Simulation summary

Crystal, Space group, System, Method, Remark, Binding energy E_b (positive values indicate an attractive interaction) [eV]
Cu, "Fm-3m, no. 225", "Ta_Cu + H_i defect complex, cell with 108 lattice sites, defect–defect distance 1.98 Å, 4 bridging host atoms, H 5-fold coordinated to Cu", r2SCAN meta-GGA, not checked against measurements, 0.053